Computed values

1. Si(111) with one F bonded to every outermost Si atom, etch step (*Si)SiF3 + HF(g) → *SiH + SiF4(g) (HF breaking the last Si-Si back bond; once the site has reacted with 2 F2), cell area 1.15 nm²: r²SCAN+rVV10 (remark: an adsorbed atom starts beneath the surface) length of the newly formed Si-H bond in the product 1.47 Å